DFT results

the NiSi2–Si junction (type B, As fraction 1/3 in atomic layer 2, doping density N = 1.95 × 10²⁰ cm⁻³) was studied in PBE, where its electron barrier equals -0.142 eV, its work of separation equals 2.06 J/m², its Fermi level's depth in the slab's own bands equals 0.14 eV and its log10 of the p-type contact resistivity equals -7.70 Ω cm².
Within r2SCAN, Y3Si5/Si (1/3 Sn in plane 1, doping 2.5 × 10²⁰ cm⁻³) is found to have an electron barrier of 0.0792 eV, a Fermi level's depth in the slab's own bands of 0.00 eV and a log10 of the p-type contact resistivity of -8.03 Ω cm².
Within LDA, Ca on 3-plane ZnS on GaP(110) is found to have an electron barrier of 1.18 eV and a work of separation of 1.46 J/m².
Within PBE, the Zr3Si5–Si junction with doping density N = 3 × 10²⁰ cm⁻³ is found to have an electron barrier of -0.0982 eV, a work of separation of 2.32 J/m², a Fermi level's depth in the slab's own bands of 0.098 eV and a log10 of the p-type contact resistivity of -8.22 Ω cm².
Within LDA, the Ag–MgS–GaP(110) heterostructure with 2 atomic planes of MgS is found to have an electron barrier of 1.95 eV, a log10 of the density of mid-gap states of 13.05 per eV and cm², a work of separation of 1.46 J/m² and a pinning slope S of 0.26.
Within PBE, Si(110) with an overlayer of Pt is found to have an electron barrier of 0.703 eV, a log10 of the density of mid-gap states of 14.72 per eV and cm² and a work of separation of 5.77 J/m². Experimentally, Pt on Si has a Schottky barrier for electrons of 0.9 eV (n-type, highest recorded for a metal on Si).
Ca on 3-plane CdS on InP(110) was studied in LDA, where its electron barrier equals 0.252 eV and its work of separation equals 1.07 J/m².
the Ti–ZnS–GaP(110) heterostructure with 3 atomic planes of ZnS was studied in PBE, where its electron barrier equals 1.56 eV, its log10 of the density of mid-gap states equals 13.00 per eV and cm² and its work of separation equals 0.946 J/m².